Task: estimate the HSE result for a single layer of 2H-MoS2 in vacuum with two adjacent sulfur atoms missing from the same plane (remark: not checked against measurements).
Answer: formation energy when neutral (from α-S) 5.77 eV, formation energy when neutral (Mo-rich) 2.85 eV and formation energy when neutral (S-rich) 5.77 eV

Task: estimate the rev-vdW-DF2 result for intralayer H interstitial in free-standing monolayer 2H-WS2 (remark: the same atoms are lower as another defect; not checked against measurements).
Answer: formation energy when neutral (from H2 gas) 1.91 eV

Task: estimate the r²SCAN+rVV10 result for Ag substituting for W in free-standing monolayer 2H-WSe2 (remark: not checked against measurements).
Answer: formation energy when neutral (from fcc Ag and bcc W) 5.36 eV